Computed values

We ran r2SCAN+rVV10 on a freestanding 10-cation-layer (010) slab cleaved from bulk C2/m β-Ga₂O₃ (indexed with a = 12.2 Å, b = 3.0 Å, c = 5.8 Å, coverage of 3 HCl per 69 Å² on each surface) (remark: not checked against measurements; sensitive to the arrangement of H) and found that its interlayer separation Δz between cation planes 1 and 2 (plane 1 on the higher-vacuum-level side) is 1.570 Å, its interlayer separation Δz between cation planes 2 and 3 (plane 1 on the higher-vacuum-level side) is 1.495 Å, its interlayer separation Δz between cation planes 3 and 4 (plane 1 on the higher-vacuum-level side) is 1.543 Å, its interlayer separation Δz between cation planes 4 and 5 (plane 1 on the higher-vacuum-level side) is 1.507 Å, its interlayer separation Δz between cation planes 5 and 6 (plane 1 on the higher-vacuum-level side) is 1.526 Å and its interlayer separation Δz between cation planes 6 and 7 (plane 1 on the higher-vacuum-level side) is 1.516 Å.
We ran r2SCAN+rVV10 on a free-standing (111) film of 5 cation layers cut from non-polar orthorhombic (Pbcn) HfO2 (indexed on a 4.9 × 5.7 × 5.2 Å cell, with 2 H2O taken up on each face per 48 Å² cell) (remark: not checked against measurements) and found that its cation layer 1–2 spacing (surface layer = 1, avg. of both sides) is 3.040 Å and its cation layer 2–3 spacing (surface layer = 1, avg. of both sides) is 3.029 Å.
We ran r2SCAN+rVV10 on a Pca2_1 ZrO₂ (001) slab in vacuum (4 cation layers) (polarization along c, 1 OH⁻ adsorbed on the positive surface and 1 H⁺ on the negative surface per 27 Å² cell) (remark: not checked against measurements) and found that its interlayer separation Δz between cation planes 1 and 2 (plane 1 at the positive polar surface) is 2.439 Å, its interlayer separation Δz between cation planes 2 and 3 (plane 1 at the positive polar surface) is 2.546 Å and its interlayer separation Δz between cation planes 3 and 4 (plane 1 at the positive polar surface) is 2.497 Å.
When an m-Hf₀.₅Zr₀.₅O₂ (1̄01) slab in vacuum (P21/c, 8 cation layers) (strained -1.5% along both in-plane axes, Hf and Zr on alternating atomic planes, nothing adsorbed) is calculated with r2SCAN+rVV10 (remark: not checked against measurements), the cation layer 1–2 spacing (surface layer = 1, avg. of both sides) is 1.899 Å, the cation layer 2–3 spacing (surface layer = 1, avg. of both sides) is 2.041 Å, the cation layer 3–4 spacing (surface layer = 1, avg. of both sides) is 2.046 Å and the cation layer 4–5 spacing (surface layer = 1, avg. of both sides) is 2.006 Å.
When the 12-cation-layer α-Al₂O₃(101̄0) slab (corundum, R3̄c) in vacuum (indices for (a, b, c) = (4.8, 4.8, 13.0) Å, substitutional NH on O sites, 3 per 62 Å² on each side) is calculated with r2SCAN+rVV10 (remark: not checked against measurements), the cation layer 1–2 spacing (surface layer = 1, avg. of both sides) is 1.330 Å, the cation layer 2–3 spacing (surface layer = 1, avg. of both sides) is 1.478 Å, the cation layer 3–4 spacing (surface layer = 1, avg. of both sides) is 1.313 Å, the cation layer 4–5 spacing (surface layer = 1, avg. of both sides) is 1.406 Å, the cation layer 5–6 spacing (surface layer = 1, avg. of both sides) is 1.353 Å and the cation layer 6–7 spacing (surface layer = 1, avg. of both sides) is 1.385 Å.
We ran r2SCAN+rVV10 on an unsupported (001) thin film of brookite-phase TiO₂ with 6 cation layers (indexed with a = 9.2 Å, b = 5.4 Å, c = 5.1 Å, clean slab biaxially strained by +2%) (remark: not checked against measurements) and found that its cation layer 1–2 spacing (surface layer = 1, avg. of both sides) is 2.783 Å, its cation layer 2–3 spacing (surface layer = 1, avg. of both sides) is 2.499 Å and its cation layer 3–4 spacing (surface layer = 1, avg. of both sides) is 2.494 Å.
When a free-standing (110) film of 3 cation layers cut from α-PbO2-type (Pbcn) GeO2 (indexed on a 4.3 × 5.3 × 4.8 Å cell, bare) is calculated with r2SCAN+rVV10 (remark: not checked against measurements), the cation layer 1–2 spacing (surface layer = 1, avg. of both sides) is 3.312 Å.
We ran r2SCAN+rVV10 on a free-standing (110) film of 3 cation layers cut from rock salt (Fm-3m) MgO (bare) (remark: not checked against measurements) and found that its cation layer 1–2 spacing (surface layer = 1, avg. of both sides) is 1.383 Å.
When a free-standing (11-20) film of 4 cation layers cut from hexagonal (P-3m1) La2O3 (indexed with a = 3.9 Å, b = 3.9 Å, c = 6.1 Å, no adsorbates) is calculated with r2SCAN+rVV10 (remark: not checked against measurements), the cation layer 1–2 spacing (surface layer = 1, avg. of both sides) is 1.832 Å and the cation layer 2–3 spacing (surface layer = 1, avg. of both sides) is 2.077 Å.